First-principles data

Task: estimate the GGA-PBE result for TeMoN₂Br₂ [P6̄m2, No. 187] (remark: doubtful).
Answer: density of states within about 0.2 eV of the Fermi energy 0.440 states/eV per atom and maximum atom-resolved spin moment 0.334 μB

Q: What does r²SCAN give for Ag₃Ir₃Mo₂W₄ [Pm, No. 6] (-2% biaxial strain parallel to (001))?
A: The calculated band gap Eg is 0.0 eV.

Task: estimate the PET-MAD-S 1.6 (machine-learned potential) result for TaMo2WAs6 [Cm].
Answer: V/N 18 Å³ per atom

Task: estimate the EAM (force field) result for L11 NiCu [R-3m].
Answer: V/N 11 Å³ per atom